First-principles data

mBEEF gives LiSr4TaNb2O12 (I4/mmm) (remark: doubtful: the cell and its end members may not have kept one structure) an enthalpy of mixing ΔH_mix from the Im-3m end members LiSr4Ta3O12 and LiSr4Nb3O12 of -0.346 meV atom⁻¹.